Simulation summary

gas-phase protolysis Mo((CH3)3CN)2(N(CH3)2)2 + H2O2 → Mo((CH3)3CN)2(N(CH3)2)(OOH) + HN(CH3)2 by transition-state theory with Eckart tunneling on ωB97M-V//ωB97X-D3(BJ) (remark: this method missed its lab check on rates; overstated, as the saddle lies below the reactants) => log10 of the reaction probability per collision (100 °C, high-pressure limit) -6.2, log10 of the reaction probability per collision (200 °C, high-pressure limit) -6.4, log10 of the reaction probability per collision (300 °C, high-pressure limit) -6.5, log10 of the reaction probability per collision (400 °C, high-pressure limit) -6.5
vapor-phase conversion of MoH(O)2Cl and AlH3 into MoH2(O)2 and AlH2Cl by exchange of ligands by transition-state theory with Eckart tunneling on ωB97M-V//ωB97X-D3(BJ) (remark: not checked against measurements; in ωB97M-V at 300 °C it's limited by collisions, so only an upper bound; one step's saddle wasn't found in DFT; overstated, as the saddle lies below the reactants; the pair may be trapped as a complex) => log10 of the reaction probability per collision (100 °C, high-pressure limit) 0.0, log10 of the reaction probability per collision (200 °C, high-pressure limit) 0.0, log10 of the reaction probability per collision (300 °C, high-pressure limit) 0.0, log10 of the reaction probability per collision (400 °C, high-pressure limit) 0.0